First-principles data

*Al(CH3)I2 → *AlI2 + *CH3 on the Al-terminated (110) facet of Al3Ti
functional: RPBE//rev-vdW-DF2
remark: this method puts whole depositions too far uphill
energy of reaction with all species adsorbed separately: 0.13 eV